DFT results

Formula & Space group & Case & Theory & Mean phonon thermal conductivity for 20 nm grains at 300 K from the Boltzmann transport equation with a machine-learned interatomic potential and a modified mass for one atomic species [W/m-K] \\
\hline
HfSnO₄ & Cmmm & temperature: 300, grain: 20, mass of: Sn, mass: 178.5 & Boltzmann equation in PET-MAD, on a structure that the potential relaxed and DFT didn't, with Sn's mass set to 178.5 & 9.82 \\